Ga4TeS3H4 (P1) by HISS (remark: doubtful: it includes the strain energy of another functional's geometry) => energy of mixing from GaSH and GaTeH in the P1 structure 28.59 meV/atom